compound & system & theory & remark & optical permittivity perpendicular to c & optical permittivity along c \\
\hline
Ca-doped wurtzite Zn0.67Mg0.33O with Ca on 16.7% of cation sites & stress-free, one quasi-random Zn24Mg16Ca8O48 cell & LDA & the same calculation in r2SCAN+rVV10 missed its lab check & 3.79 & 3.86 \\